{"formula": "methylated amorphous SiO2 (a model of SiOCH), with 2.8 Si-CH3 and 1.4 OH per nm²", "case": "reaction O-H* + Ru(chd)(CO)3 → O-Ru(CO)3(chd·H)* (Ru(chd)(CO)3 = tricarbonyl(1,3-cyclohexadiene)ruthenium), 1.45 nm² cell, gas at 10 Pa", "xc": "transition-state theory on r2SCAN+rVV10", "remark": "this method missed its lab check on sticking probabilities; one patch of a glass that a learned potential made; the slab may have a lower form", "activation energy of the reaction from the adsorbed state, from the local Arrhenius slope at 250 °C [eV]": 1.25, "log10 A (s⁻¹), reaction from the adsorbed state, 250 °C": 11.8, "log10 of the rate constant from the adsorbed state in s⁻¹ at 250 °C": -0.3, "common logarithm of the rate coefficient for the reverse process (per second) at 250 °C": 3.3, "log10(forward TOF / s⁻¹) at 250 °C, without the back reaction": -8.9}